## Ga2AlAs2Sb [P3m1], (11-20) surface, 4.1 Å film
DFT (LDA) results
theoretical E_g: 1.47 eV

## zinc blende CdTe [F-43m, no. 216], (110)-oriented surface, thickness t = 11.6 Å
revPBE results
electron affinity: 3.67 eV
experiment: CdTe (F-43m): electron affinity = 4.28 eV (p-type)

## intermetallic Al2Cu [C2/m, no. 12], (100)-oriented surface, thickness t = 6.7 Å
DFT-r2SCAN results
E_vac − E_F: 4.27 eV

## cadmium mercury zinc sulfide (CdHg2ZnS4) [Amm2, no. 38]
DFT-PBEsol results
remark: doubtful: the gap is so narrow that the bands may be inverted
direction-averaged hole mass m_h (harmonic mean): 0.109 m_e

## NbWS2Te2 [P-6m2, no. 187], P_S, x_P = 12.5%
DFT (LDA) results
remark: doubtful: the cells may differ in a second way, such as a distortion that only some of them made, so their differences needn't come from the stated change
DOS near E_F (about ±0.4 eV): 0.537 states/eV per atom

## W2Se3Te [Pmc21, no. 26], 2D sheet, 1L nanosheet
HSE06@PBE results
theoretical E_g (direct): 1.939 eV

## magnesium cadmium zinc telluride (MgCd3ZnTe5) [R3m, no. 160], (11-20)-oriented surface, thickness t = 6.8 Å
SevenNet-0 (machine-learned potential) results
specific surface energy: 0.21 J m⁻²

## indium aluminum nitride (InAl3N4) [P3m1, no. 156], v_N^0 (site 1 of 8), supercell of 48 atoms
DFT-PBEsol results
remark: doubtful: the moment doesn't fit the electron count, so bands are partly filled on this k-mesh
net spin magnetization integrated over the cell: 0.520 μ_B
max. atomic spin moment m_s: 0.021 μ_B

## indium gallium arsenide (In2GaAs3), (11-20) thin film, thickness ≈ 11 Å, indexed as {110} in the underlying cubic cell
HSE06@PBE results
electron affinity: 4.09 eV

## Cs2SnI6 double perovskite, (111)-oriented surface, thickness t = 6.7 Å
PBEsol+D3(BJ) results
electron affinity: 5.13 eV

## cubic SrTiO3 [Pm-3m, no. 221], Cr_Ti, 1 of 8 replaced
DFT-PBE results
remark: doubtful
energy of substitution: 4.00 eV

## BaSiGe [I41md, no. 109]
DFT-PBEsol results
formation energy from the elements: -0.46 eV atom⁻¹